Simulation summary

compound, system, method, remark, result
amorphous WO₃ with 4.1 OH/nm² (model of the native oxide on W), "tetrakis(dimethylamido)hafnium adsorbed on a full inhibitor layer of (dimethylamino)trimethylsilane (bound by SiMe3(NMe2) + H* → SiC3H9* + C2H7N; 2.7 per nm²), 1.46 nm² cell, gas at 10 Pa", transition-state theory on optB88-vdW//r2SCAN+rVV10, not checked against measurements; one patch of a glass that a learned potential made; with estimated vibrations, "log10(θ) at adsorption-desorption equilibrium for the intact molecule, 250 °C, reactions ignored -7.2"
clean Mo(110) surface, "MoO2Cl2 adsorbed on a full inhibitor layer of methanethiol (bound by MeSH → CH3S* + ½ H2; 7.8 per nm²), less one molecule per cell,, 1.54 nm² cell, gas at 10 Pa", transition-state theory on r2SCAN+rVV10, "not checked against measurements; the inhibitors move aside, over an unknown barrier; with estimated vibrations", "log10(θ) at adsorption-desorption equilibrium for the intact molecule, 400 °C, reactions ignored 0.0"
clean Ru(0001) surface, "(2,4-dimethylpentadienyl)(ethylcyclopentadienyl)ruthenium adsorbed on a full inhibitor layer of acetic acid (bound by AcOH → C2H3O2* + ½ H2; 7.6 per nm²), less one molecule per cell,, 1.57 nm² cell, gas at 10 Pa", transition-state theory on optB88-vdW//r2SCAN+rVV10, not checked against measurements; with estimated vibrations, "log10(θ) at adsorption-desorption equilibrium for the intact molecule, 250 °C, reactions ignored -8.9"
"Si0.5Ge0.5(100)-(2×1), with one Cl on each dimer atom", "methylsilane adsorbed, 1.22 nm² cell, gas at 10 Pa", transition-state theory on rev-vdW-DF2//r2SCAN+rVV10, not checked against measurements; one random arrangement of the alloy, "log10(θ) at adsorption-desorption equilibrium for the intact molecule, 250 °C, reactions ignored -9.2"
clean Cu(100) surface, "HfCl4 adsorbed on a full inhibitor layer of (dimethylamino)trimethylsilane (bound by SiMe3(NMe2) → SiC5H14N* + ½ H2; 2.0 per nm²), less one molecule per cell,, 1.01 nm² cell, gas at 10 Pa", transition-state theory on r2SCAN+rVV10, not checked against measurements; with estimated vibrations, "log10(θ) at adsorption-desorption equilibrium for the intact molecule, 250 °C, reactions ignored 0.0"
Cu2O(100) with 5.6 bridging OH per nm² (a model of copper's native oxide), "HfCl4 adsorbed on a full inhibitor layer of ethanol (bound by EtOH + OH* → C2H5O* + H2O; 5.6 per nm²), 1.43 nm² cell, gas at 10 Pa", transition-state theory on rev-vdW-DF2//r2SCAN+rVV10, not checked against measurements; with estimated vibrations, "log10(θ) at adsorption-desorption equilibrium for the intact molecule, 250 °C, reactions ignored -10.6"
amorphous HfO₂ surface with an OH density of 6.7 nm⁻², "(cyclopentadienyl)trimethoxohafnium adsorbed on a full inhibitor layer of bis(dimethylamino)dimethylsilane (bound by SiMe2(NMe2)2 + H* → SiC4H12N* + C2H7N; 1.7 per nm²), less one molecule per cell,, 1.19 nm² cell, gas at 10 Pa", transition-state theory on ωB97M-V//r2SCAN+rVV10, not checked against measurements; one patch of a glass that a learned potential made; with estimated vibrations, "log10(θ) at adsorption-desorption equilibrium for the intact molecule, 250 °C, reactions ignored 0.0"
"methylated amorphous SiO2 (a model of SiOCH), with 2.8 Si-CH3 and 1.4 OH per nm²", "tetrakis(dimethylamido)hafnium adsorbed on a full inhibitor layer of bis(dimethylamino)dimethylsilane (bound by SiMe2(NMe2)2 + H* → SiC4H12N* + C2H7N; 0.7 per nm²), 1.45 nm² cell, gas at 10 Pa", transition-state theory on HSE06-D3(BJ)//r2SCAN+rVV10, not checked against measurements; one patch of a glass that a learned potential made; the slab may have a lower form; with estimated vibrations, "log10(θ) at adsorption-desorption equilibrium for the intact molecule, 250 °C, reactions ignored -7.1"
β-Si₃N₄(0001) slab carrying 6.0 OH and 6.0 NH surface groups per nm², "butanethiol adsorbed, 1.50 nm² cell, gas at 10 Pa", transition-state theory on ωB97M-V//r2SCAN+rVV10, not checked against measurements; the slab has a lower form, "log10(θ) at adsorption-desorption equilibrium for the intact molecule, 250 °C, reactions ignored -7.5"
amorphous TiO₂ surface with an OH density of 4.1 nm⁻², "acetic acid adsorbed, 1.46 nm² cell, gas at 10 Pa", transition-state theory on ωB97M-V//r2SCAN+rVV10, not checked against measurements; one patch of a glass that a learned potential made, "log10(θ) at adsorption-desorption equilibrium for the intact molecule, 250 °C, reactions ignored -2.2"
clean TiN(100), "WOCl4 adsorbed, 1.16 nm² cell, gas at 10 Pa", transition-state theory on optB88-vdW//r2SCAN+rVV10, not checked against measurements, "log10(θ) at adsorption-desorption equilibrium for the intact molecule, 250 °C, reactions ignored 0.0"
bare C54-TiSi2(001), "(cyclopentadienyl)tris(dimethylamido)hafnium adsorbed, 1.57 nm² cell, gas at 10 Pa", transition-state theory on rev-vdW-DF2//r2SCAN+rVV10, not checked against measurements; the adsorbed molecule has a nearly broken bond; the slab has a lower form, "log10(θ) at adsorption-desorption equilibrium for the intact molecule, 250 °C, reactions ignored 0.0"
bare W(110), "HfCl4 adsorbed on a full inhibitor layer of trimethoxy(phenyl)silane (bound by SiPh(OMe)3 → SiC9H13O3* + ½ H2; 1.3 per nm²), less one molecule per cell,, 1.48 nm² cell, gas at 10 Pa", transition-state theory on optB88-vdW//r2SCAN+rVV10, not checked against measurements; with estimated vibrations, "log10(θ) at adsorption-desorption equilibrium for the intact molecule, 250 °C, reactions ignored 0.0"
amorphous Al₂O₃ surface with an OH density of 7.2 nm⁻², "tetrakis(dimethylamido)molybdenum adsorbed on a full inhibitor layer of bis(dimethylamino)dimethylsilane (bound by SiMe2(NMe2)2 + H* → SiC4H12N* + C2H7N; 1.8 per nm²), 1.11 nm² cell, gas at 10 Pa", transition-state theory on HSE06-D3(BJ)//r2SCAN+rVV10, not checked against measurements; one patch of a glass that a learned potential made; the slab has a lower form; with estimated vibrations, "log10(θ) at adsorption-desorption equilibrium for the intact molecule, 250 °C, reactions ignored -9.1"
clean Co(0001) surface, "tricarbonyl(trimethylenemethane)ruthenium adsorbed on a full inhibitor layer of acetylacetone (enol) (bound by Hacac → C5H7O2* + ½ H2; 2.7 per nm²), less one molecule per cell,, 1.47 nm² cell, gas at 10 Pa", transition-state theory on rev-vdW-DF2//r2SCAN+rVV10, "not checked against measurements; the inhibitors move aside, over an unknown barrier; with estimated vibrations", "log10(θ) at adsorption-desorption equilibrium for the intact molecule, 250 °C, reactions ignored 0.0"
amorphous InGaZnO₄ surface with an OH density of 6.9 nm⁻², "HfCl4 adsorbed on a full inhibitor layer of (dimethylamino)trimethylsilane (bound by SiMe3(NMe2) + H* → SiC3H9* + C2H7N; 3.4 per nm²), 1.16 nm² cell, gas at 10 Pa", transition-state theory on rev-vdW-DF2//r2SCAN+rVV10, not checked against measurements; one patch of a glass that a learned potential made; the slab has a lower form; with estimated vibrations, "log10(θ) at adsorption-desorption equilibrium for the intact molecule, 250 °C, reactions ignored -10.3"
"clean CoSi₂(111) whose top three atomic planes are Si, Co and Si, in that order", "HfCl4 adsorbed, 1.10 nm² cell, gas at 10 Pa", transition-state theory on rev-vdW-DF2//r2SCAN+rVV10, not checked against measurements, "log10(θ) at adsorption-desorption equilibrium for the intact molecule, 250 °C, reactions ignored -6.4"
amorphous Ta₂O₅ surface with an OH density of 4.7 nm⁻², "bis(acetylacetonato)dicarbonylruthenium adsorbed, 1.27 nm² cell, gas at 10 Pa", transition-state theory on ωB97M-V//r2SCAN+rVV10, not checked against measurements; crowded by its periodic images; one patch of a glass that a learned potential made; the slab has a lower form, "log10(θ) at adsorption-desorption equilibrium for the intact molecule, 250 °C, reactions ignored -0.8"
Si(100)-(2×1) with Cl-Si-Si-Cl surface dimers (one Cl per dimer atom), "(tert-butyl)phosphine adsorbed, 1.18 nm² cell, gas at 10 Pa", transition-state theory on r2SCAN+rVV10, not checked against measurements, "log10(θ) at adsorption-desorption equilibrium for the intact molecule, 250 °C, reactions ignored -9.8"